Simulation summary

amorphous InGaZnO4 of low density (4.75 g/cm³), metal with a share of the trapped electrons at interstitial H (charge -1; with two electrons trapped on metals) by HSE06 ΔSCF on r2SCAN geometries (remark: not checked against measurements; a learned potential made the glass; most sites may ionize in a larger cell; some sites include a lasting rearrangement of the glass; most sites are probably less stable than at charge +1) → Zn 2p ΔBE spread (1σ over the 7 selected sites that are Zn) 0.27 eV